Computed values

formula	space group	method	constant-volume specific heat capacity at 298 K [J g⁻¹ K⁻¹]
cubic magnesium nitride	-	r2SCAN	0.912
SiSeS	Ima2, #46	r2SCAN+rVV10	0.455
Sr$_{2}$Bi$_{2}$O$_{2}$Te$_{3}$	C2/m, #12	r2SCAN+rVV10	0.208
alpha-lithium ditellurite	-	r2SCAN+rVV10	0.492